First-principles data

| Crystal | Space group | Theory | Result |
|---|---|---|---|
| CdAt2 | P42/nmc | rVV10 | elastic constant C13 14.06 GPa; elastic constant C33 19.94 GPa; elastic constant C44 8.09 GPa; Poisson's ratio (Hill average) 0.346 |
| Ga7P6As | R3m | DFT-PBEsol | elastic constant C13 38.81 GPa; elastic constant C33 170.1 GPa; elastic constant C44 45.73 GPa; Poisson's ratio (Hill average) 0.241; Vickers hardness (empirical estimate) 7.783 GPa; longitudinal speed of sound in a polycrystal 5.902 km/s |
| SrGaAlSe4 | #125 | DFT-HSE06 | elastic constant C13 15.23 GPa; elastic constant C33 93.21 GPa; elastic constant C44 18.85 GPa; Poisson's ratio (Hill average) 0.242; longitudinal speed of sound in a polycrystal 3.616 km/s; transverse speed of sound in a polycrystal 2.109 km/s |
| RbIn4I5 | I4/m | DFT-PBEsol | elastic constant C13 3.34 GPa; elastic constant C33 42.27 GPa; elastic constant C44 1.89 GPa; Poisson's ratio (Hill average) 0.335 |